First-principles data

PBEsol ΔSCF on r2SCAN+rVV10 geometries run on bare Co(0001), surface Co atom (bonded to 9 Co, and to C of the adsorbate; 0.1 Å above the adsorbate-free surface's top heavy atom; one of 3 alike) beside the adsorbed product of the step InMe3 → InMe2* + Me*, coverage 1.19 per nm² (remark: its lab check passed, but had no case like this; its calibration, in a metal, may not carry over; the product may have lower forms; about the mean of a spin-split line) finished: Co 2p3/2 core-level binding energy relative to EF (calibrated against one experimental peak) = 778.21 eV
PBEsol ΔSCF on r2SCAN+rVV10 geometries run on clean AlN(10-10) surface, surface Al atom (bonded to 3 N, and to O of the adsorbate; level with the adsorbate-free surface's top heavy atom; one of 5 alike) beside reacted W(CO)6 (split into C6O5W (on Al and N) and O (on Al)), areal coverage of 1.08 per square nanometer (remark: its lab check passed, but had no case like this; other products may be lower) finished: Al 2p3/2 chemical shift referenced to the substrate's own Al 2p3/2 line = 0.59 eV
r2SCAN+rVV10 run on Lu-doped polar orthorhombic ZrO2 (Pca2₁) with Lu on 6.25% of cation sites and charge-compensating vacancies on 1.56% of O sites, film orientation (111), biaxial strain -2%, one Zr30Lu2O63 SQS, switching path: uniform, via Pbcm, oxygen through the cation planes finished: mean displacement of the anion sublattice relative to the cation sublattice = 0.694 Å, effective anion charge averaged over the switching path = -2.00 e
rev-vdW-DF2 run on reaction Ir(cod)(Cp)* → Ir(cyclo[CCHCHCHCH])(cod)* + H* on Ir(211) precovered with 7.7 O per nm², 1.82 nm² cell, cod: 1,5-cyclooctadiene (remark: this method missed its lab check on clean surfaces' barriers; the barrier may be too low, as DFT didn't follow the whole path; the clean surface was searched harder than the layer; it binds differently on the clean surface; the clean surface's value is doubtful) finished: transition-state energy relative to that on the clean surface, both referenced to the gas phase = 1.44 eV
rev-vdW-DF2 run on the reaction RuF5* → RuF4* + F* on Ru/Si-terminated CsCl-type RuSi(110) precovered with 4.1 I per nm², 0.97 nm² cell (remark: this method missed its lab check on clean surfaces' barriers; the surface itself rearranges; an adsorbed state may be short-lived; it may split as it lands; the layer rearranges into a higher form than its reference, and a lower one may exist; no saddle, as the path falls straight to the products) finished: ΔE_max of the proposed path vs. adsorbed reactant = 0.00 eV
HSE06 run on hafnia [Pca21], complex formed by an yttrium atom occupying a hafnium lattice site and a magnesium atom occupying a hafnium lattice site, lowest-energy structure taken separately for each charge (remark: the supercell may bias an open shell's anisotropy; not checked against measurements) finished: lowest eigenvalue of the elastic dipole tensor in charge state 0 (positive for lattice expansion) = -0.3 eV, middle principal value of the elastic dipole tensor Pij at q = 0 (positive = expands the crystal) = 13.6 eV, largest principal value of the elastic dipole tensor in charge state 0 (positive for lattice expansion) = 20.5 eV
r2SCAN+rVV10 run on HfSiO4 in non-crystalline form, reaction Hf-O + CH3OH → Hf-OCH3 + H-O of one molecule with one Hf-O bond, at one 2 Å bond picked for a low transition state, with the attacked Hf bonded to 6 O, and the leaving O to 1 Si and 1 Hf at an angle of 164° to the bond, before the molecule comes (remark: a learned potential made the glass) finished: partial charge of the attacked hafnium from Bader analysis = 2.65 e, QTAIM charge of the leaving O atom = -1.49 e
ωB97M-V//r2SCAN+rVV10 run on fluorine-passivated wurtzite ZnO(10-10) with 11.9 fluorine atoms per nm², ligand transfer F* + HI → I* + HF, which hands I to a top Zn atom (originally bonded to 4 F and 1 O), surface area of 1.34 nm² per cell (remark: not checked against measurements; the surface is metastable, as it has a lower form) finished: ΔE of the deepest bound state found vs. the separated reactants = -1.46 eV, reaction energy from the deepest bound state found to the separated products = 0.59 eV
r2SCAN run on amorphous 1:3:2 indium-gallium-zinc oxide, O atom (neighbours Ga at 1.81 Å (which has 5 O), Zn at 1.87 Å (5 O), Zn at 2.01 Å (4 O); 3.03 Å from the defect) at an O vacancy holding one H (charge +1; as H on metal; the missing O was bonded to 3 Ga; nearest metals Ga at 1.8 Å, Ga at 1.8 Å, Ga at 3.3 Å, Ga at 3.4 Å and Ga at 3.4 Å) (remark: not checked against measurements; a learned potential made the glass; without the cell's charged background, about 0.2 eV higher per unit of positive charge; with the core hole its sign may differ) finished: O 1s binding energy shift without final-state effects, relative to the O average in the defect-free film = -0.81 eV, defect-induced initial-state shift in the O 1s binding energy of the same atom = -0.66 eV
rev-vdW-DF2 run on AlH(CH3)Cl* on Al/Cu-terminated η2-CuAl(001), Miller indices in the b < c < a setting finished: adsorption-induced change in zero-point energy = 0.05 eV, net QTAIM charge on the adsorbate = -0.45 e, adsorption-induced work function change at a coverage of one adsorbate per 1.23 nm² = 0.11 eV, top harmonic vibrational frequency of the adsorbed species = 3019 cm^-1
HSE06-D3//r2SCAN+rVV10 run on BCl3-adsorbed slab of hydroxylated tetragonal SrTiO3(001), SrO-ended, with 3.3/nm² OH bridging pairs of Sr and 3.3/nm² lattice OH, coverage 0.83 per nm², reacted: split into BCl2 (on O and Sr) and Cl (on Sr), 1 B-Cl bond opened (remark: not checked against measurements; the real surface's reconstruction is left out; the surface is metastable, as it has a lower form; other products may be lower) finished: energy change on reactive adsorption of the gas-phase molecule (negative if exothermic) = -3.61 eV
HSE06 run on ordered Hf0.5Zr0.5O2 [Pc], complex formed by an oxygen monovacancy and a silicon atom occupying a hafnium lattice site, O site, 2 Hf + 1 Zr neighbours at a mean 2.11 Å, net moment 0 μB at charge 0 and 1 μB at charge -1, metastable form at charge 0 (remark: one vibration describes it poorly; the host also self-traps holes; such values missed their lab check) finished: spectral width of the emission at T = 0 K (h⁺ capture, initial q = -1) = 0.41 eV
harmonic transition-state theory on RPBE//rev-vdW-DF2 run on reaction Al(EtCp)(CH3)2* → Al(EtCp)(CH3)* + CH3* on Al/Ru-terminated RuAl(110) finished: log10 of the fraction of gas-phase collisions with the surface that lead to reaction at 300 °C = -1.8
RPBE//r2SCAN+rVV10 run on α-cristobalite SiO2(101) at a surface fluorine density of 4.9 nm⁻², ligand transfer F* + WCl6 → Cl* + WFCl5, which hands Cl to a top Si atom (originally bonded to 3 O and 1 F), surface area of 1.63 nm² per cell (remark: r2SCAN+rVV10 missed its lab check on barriers) finished: activation energy from the adsorbed state = 2.32 eV, saddle-point energy relative to the separated reactants = 2.63 eV, reverse barrier height referenced to the adsorbed products = 2.05 eV, overall barrier including desorption (largest rise from any state to a later one) = 2.63 eV
r2SCAN run on zircon (ZrSiO4), complex formed by a phosphorus atom occupying a silicon lattice site and a phosphorus atom occupying a silicon lattice site, charge 0, Cs symmetry, atom: the defect's P with the longer distance to its nearest O, with 3 O and 1 Si as neighbours (remark: the structure may be metastable in r2SCAN) finished: on-site force constant along the stiffest axis (all other atoms fixed) = 61.6 eV/Å², on-site force constant along the intermediate principal axis (all other atoms fixed) = 38.7 eV/Å², on-site IFC (softest axis, other atoms fixed) = 36.7 eV/Å²
PBEsol run on titanium mononitride [Fm-3m], kink in the [010]-oriented step on the (100) surface, kink on the unreconstructed (13 -1 3) vicinal surface (kink–kink distance 6.3 Å, terraces 9.1 Å wide), 0.5 N atoms in excess of bulk and terrace stoichiometry, mean over Ti with coordination number 5 within 2.53 Å finished: outward displacement from the bulk position normal to the vicinal surface = -0.14 Å, mean signed deviation of bond lengths from their bulk values = -2.0 %, mean energy of the filled d states (EF set to zero) = -3.61 eV
r2SCAN run on Ga-Zn-O in the amorphous phase (Ga:Zn at. ratio 1:2), H atom (of a hydroxyl; nearest O at 0.983 and 2.09 Å; its O has Ga at 1.94 Å (which has 4 O), Zn at 2.04 Å (4 O), Zn at 2.10 Å (4 O)) at interstitial H (charge -1; as a hydroxyl; nearest metals Ga at 2.3 Å, Zn at 2.4 Å, Zn at 2.6 Å, Zn at 2.7 Å and Zn at 3.0 Å) (remark: such values missed their lab check, which had only other elements; a learned potential made the glass; metals trap two of the electrons, and in HSE06 such forms are almost never as stable as charge +1; includes a lasting rearrangement of the glass) finished: ²H quadrupole coupling C_Q (eQV_zz/h) = 0.248 MHz, ηQ = 0.02
ωB97M-V//ωB97X-D3(BJ) run on gaseous ScH(iPr), name: hydrido(isopropyl)scandium (remark: not checked against measurements) finished: adiabatic ionization energy = 5.60 eV
r2SCAN run on amorphous In-Zn oxide (In:Zn = 2:1), O atom (neighbours In at 2.12 Å (which has 6 O), In at 2.12 Å (3 O), In at 2.13 Å (5 O), In at 2.42 Å (6 O); 2.65 Å from the defect) at an O vacancy holding two H (charge 0; as two H on metals; the missing O was bonded to 4 In; nearest metals In at 1.7 Å, In at 2.4 Å, In at 2.4 Å, In at 2.8 Å and Zn at 3.7 Å) (remark: not checked against measurements; a learned potential made the glass; includes a lasting rearrangement of the glass; with the core hole its sign may differ) finished: O 1s binding energy shift without final-state effects, relative to the O average in the defect-free film = 0.17 eV, defect-induced initial-state shift in the O 1s binding energy of the same atom = 0.56 eV
r2SCAN+rVV10 run on a shorted capacitor of tetragonal (P4mm) PbTiO3 (001) between RuO2-ended SrRuO3(001) electrodes, 17 cation planes thick, ending in PbO, cubic perovskite SrRuO3 strained to fit the film, abrupt single-domain model, with Ca in place of all the outermost cations at its top interface, polarized away from the top interface, planes counted from the interface that the polarization points away from (remark: not checked against measurements) finished: electronic density of states D(EF) in cation layer 1 = 0.015 per eV per cation, electronic density of states D(EF) in cation layer 2 = 0.017 per eV per cation, electronic density of states D(EF) in cation layer 3 = 0.0027 per eV per cation, electronic density of states D(EF) in cation layer 4 = 0.00039 per eV per cation, electronic density of states D(EF) in cation layer 5 = 8.3e-05 per eV per cation, electronic density of states D(EF) in cation layer 6 = 1.4e-05 per eV per cation
PBEsol ΔSCF on r2SCAN geometries run on magnesia, complex formed by a magnesium monovacancy and a titanium atom occupying a magnesium lattice site, charge 0, atom: O with 1 Ti at 1.89 Å and 4 Mg at 2.05 to 2.25 Å, 1.9 Å from the defect (remark: such values missed their lab check) finished: O 1s XPS chemical shift relative to the defect-free host = 0.29 eV
PBEsol run on otherwise H-passivated Si(001)-(2×1) surface, band of the antisymmetric Si-H stretch of SiH3 bonded to Ge (4 modes per cell) at the reacting site after the step Si2H6(g) → SiH3* + SiH3* (at the two atoms of one dimer (bare Ge and bare Ge)), in-plane cell area of 2.4 nm² (remark: not checked against measurements; the product may have lower forms) finished: IR intensity per cell with the field normal to the surface = 10 km/mol
transition-state theory with Eckart tunneling on ωB97M-V//ωB97X-D3(BJ) run on gas-phase protolysis WH2Cp2 + CH3CH2OH → WH(CH3CH2O)Cp2 + H2 (remark: this method missed its lab check on rates) finished: log₁₀ of the rate coefficient in cm³ molecule⁻¹ s⁻¹ at 100 °C in the high-pressure limit = -46.2, log₁₀ of the rate coefficient in cm³ molecule⁻¹ s⁻¹ at 200 °C in the high-pressure limit = -39.6, log₁₀ of the rate coefficient in cm³ molecule⁻¹ s⁻¹ at 300 °C in the high-pressure limit = -35.3, log₁₀ of the rate coefficient in cm³ molecule⁻¹ s⁻¹ at 400 °C in the high-pressure limit = -32.2
HSE06 on r2SCAN geometries run on amorphous 1:4:1 indium-gallium-zinc oxide, Ga atom (with a share of the trapped electrons; neighbours O at 1.90, 1.93 and 1.96 Å; nearest metal Ga at 2.42 Å; 1.24 Å from the defect) at an O vacancy (charge 0; the missing O was bonded to 3 Ga; nearest metals Ga at 1.2 Å, Ga at 1.7 Å, Ga at 3.0 Å, Zn at 3.1 Å and Ga at 3.5 Å) (remark: such values missed their lab check; a learned potential made the glass; the sign means little, as η is near 1) finished: ⁷¹Ga C_Q = 15.3 MHz, ηQ = 0.98
PBEsol run on zinc-blende ZnS(110), with one H2S for each top Zn, a third of them split into SH and H, band of the scissor of SH2 bonded to Zn (the lower in wavenumber of 2 such; one mode per cell) at the reacting site after the step S-H* + SiMe3(NMe2) → S-SiMe3* + HNMe2, 1.2 nm² cell (remark: the product may have lower forms) finished: harmonic frequency = 995 cm^-1
PBEsol on r2SCAN geometries run on interstitial Pd in amorphous W64B20N16, optimized from starting points in the largest free-volume pockets, avg. over sites (remark: the same calculation in r2SCAN missed its lab check; a learned potential made the glass; other atoms move most in some hops; single hops understate the barrier to diffusion) finished: energy barrier of the most facile single hop = 1.64 eV, solution energy at the saddle point of the lowest-barrier hop, relative to bulk Pd = 2.31 eV
binary-encounter-Bethe (BEB) theory on G0W0 levels//ωB97X-D3(BJ) run on gaseous SnMeF3, name: trifluoro(methyl)tin (remark: not checked against measurements) finished: ionization rate constant Kiz for Maxwellian electrons at Te = 2 eV = 3.9e-17 m³/s, ionization rate constant Kiz for Maxwellian electrons at Te = 3 eV = 6e-16 m³/s, ionization rate constant Kiz for Maxwellian electrons at Te = 5 eV = 6.3e-15 m³/s, ionization rate constant Kiz for Maxwellian electrons at Te = 10 eV = 4.6e-14 m³/s
rev-vdW-DF2 run on adsorbate-free Ru(0001), band of the rock of CH3 bonded to three Ru (the higher in wavenumber of 2 such; one mode per cell) at the reacting site after the step AlMe2(OiPr) → AlMe(OiPr)* + Me*, in-plane cell area of 1.0 nm² (remark: not checked against measurements; the product may have lower forms) finished: IR intensity per cell with the field normal to the surface = 0.5 km/mol
HSE06 run on Cl on O's site in amorphous Ga-Zn oxide (Ga:Zn = 2:1), at an O site originally bonded to Ga at 1.83 Å, Ga at 1.84 Å, Zn at 2.02 Å (remark: a learned potential made the glass; not checked against measurements; one site in one model; includes a lasting rearrangement of the glass) finished: Fermi level, counted upwards from the conduction band minimum, at which the ion takes two electrons and parts into a neutral O vacancy and a distant ion (charge +1) = 0.12 eV
rev-vdW-DF2 run on atomic H adsorbed on Al/Sc-terminated Al3Sc(111) precovered with 2.5 acac per nm², 2.03 nm² cell, acac: acetylacetonate finished: minimum bond length from adsorbed-species hydrogen to surface aluminum = 1.81 Å, minimum bond length from adsorbed-species hydrogen to surface scandium = 2.04 Å
optB86b-vdW on r2SCAN geometries run on hafnium [P63/mmc], iron diffusing interstitially (remark: not checked against measurements) finished: transition-state solution energy of Fe, highest saddle, vs. elemental bulk Fe = 1.61 eV
LAK on r2SCAN geometries run on amorphous In-Zn oxide (In:Zn = 1:5), O atom (bonded to 2 In and 2 Zn; 2.91 Å from the defect) at interstitial H (charge +1; as a hydroxyl; nearest metals Zn at 2.2 Å, Zn at 2.4 Å, Zn at 2.6 Å, Zn at 2.7 Å and In at 2.8 Å) (remark: such values missed their lab check; a learned potential made the glass; the sign means little, as η is near 1) finished: C_Q(¹⁷O) = -1.56 MHz